Calculated properties

Compound	Case	Functional	Shortest Y-Mo distance [Å]	Deformation energy of the sheet [eV]
one Y atom on suspended single-layer 1H-MoSe₂ with one O substituting for Se on the upper side	at the transition state for passing through	r2SCAN+rVV10	3.05	7.71